First-principles data

crystal & space group & case & theory & remark & binding energy to the dislocation in charge state +1 (positive = attractive) [eV] \\
\hline
carborundum (SiC) & F$\bar{4}$3m & tantalum replacing silicon at the carbon core of the Lomer edge dislocation, Burgers vector 1/2⟨110⟩, line along ⟨110⟩, glide plane (001), core structure: 5/7 ring, one defect per 12.3 Å of line & r²SCAN & this method missed its lab check in Si; the crystal between the cell's cores is strongly sheared & 1.33 \\